First-principles data

polar orthorhombic (Pca21) HfO2 with Ca on 6.25% of the cation sites and compensating vacancies on 3.12% of the O sites, (001) film at 0% biaxial strain, one quasi-random Hf30Ca2O62 cell, lowest unconstrained path found for polarization reversal in 32 formula units | GGA-PBEsol (remark: not checked against measurements; the path passes a structure below both polar states) | energy barrier for polarization reversal: 28.0 meV per formula unit
vacancy-compensated Gd-doped Pca2₁ Hf$_{0.5}$Zr$_{0.5}$O$_2$, Gd on 12.5% of cation sites and vacancies on 3.12% of O sites, (001) film, 0% biaxial strain, one Hf$_{14}$Zr$_{14}$Gd$_4$O$_{62}$ SQS, lowest-barrier unconstrained switching path found, 32 f.u. | HSE06 on r2SCAN+rVV10 geometries (remark: not checked against measurements) | energy barrier for polarization reversal: 68.2 meV per formula unit
wurtzite Al0.67Sc0.33N with Y on 16.7% of the cation sites, (0001) film at -2% biaxial strain, one quasi-random Al24Sc16Y8N48 cell, lowest unconstrained path found for polarization reversal in 48 formula units | GGA-PBEsol (remark: not checked against measurements) | energy barrier for polarization reversal: 51.8 meV per formula unit
polar orthorhombic (Pca21) HfO$_2$ with La on 6.25% of the cation sites and V on 6.25% of the cation sites, zero stress, one Hf$_{28}$La$_2$V$_2$O$_{64}$ SQS supercell, coherent switching, oxygen moving across the cation planes, Pbcm pathway | GGA-PBEsol (remark: not checked against measurements) | energy barrier for polarization reversal: 128.4 meV per formula unit | E$_{reversed}$ − E$_{initial}$ (dopants fixed in place): 14.7 meV per formula unit | spontaneous polarisation along c, taken as half the switched charge: 77.8 μC/cm2